Calculated properties

r2SCAN predicts that CsCuZnSe2 [Cmme] has a ΔE_f of -0.86 eV/atom.
PBEsol+D3 predicts that Ag2In2SeTe3 [C2] (remark: doubtful: it includes the strain energy of another functional's geometry) has a ΔE_f of -0.14 eV/atom.
SevenNet-0 (machine-learned potential) gives a Si_Ge center in FeGeSc [I4/mmm] (substitution level 1/10) (remark: doubtful: it relaxed to a cell whose proportions differ from the given one's by over 8%) a substitutional energy of -0.04 eV.
HISS predicts that MoOCl3 [C2] has a theoretical energy of the lowest unoccupied state relative to the highest occupied state of 2.452 eV.
LDA predicts that a neutral Ir_Ag center in AgBa2CIr [P4/mmm] (30-atom supercell) has a D(E) averaged from about 0.4 eV below to about 0.4 eV above E_F of 0.389 states/eV per atom.
BEEF-vdW gives In3La2Te6Y [C2/m] (remark: doubtful: it includes the strain energy of another functional's geometry) a ΔE_f of -1.07 eV/atom.
r2SCAN+rVV10 predicts that a Si_Ga center (site 5 of 5) in Al2Ga5N8Sc [Cm] (substitution level 1/10) has a substitutional energy of 0.81 eV.
MACE-MPA-0 (machine-learned potential) predicts that N5OZr6 [C2/m] has a polycrystalline shear modulus in the Voigt-Reuss-Hill approximation of 109.7 GPa, a Hill-averaged Young's modulus of 284.0 GPa, a maximum zone-centre vibrational frequency of the computational cell of 523.1 cm⁻¹, a ν_VRH of 0.294, a longitudinal wave velocity of the polycrystalline aggregate of 7.284 km s⁻¹ and a v_t (polycrystal) of 3.933 km s⁻¹.
r2SCAN gives a Pb_Nb center (14-fold site) in Nb3Ta4V [P4/mmm] (substitution level 1/12) a D(E) averaged from about 0.4 eV below to about 0.4 eV above E_F of 1.191 states/eV per atom.
r2SCAN gives BaBi2SrZn [Cmc21] a cell volume per atom of 35.8 Å3/atom.
PBEsol gives a neutral V_Ga center (8-fold site) in Ga4PdSc5 [P4/mmm] (40-atom supercell) a D(E) averaged from about 0.4 eV below to about 0.4 eV above E_F of 0.594 states/eV per atom.
HSE06 predicts that the (110) surface of K2NaZnF6 [Fm-3m] (11.7 Å film) has a D(E) averaged from about 0.2 eV below to about 0.2 eV above E_F of 0.628 states/eV per atom.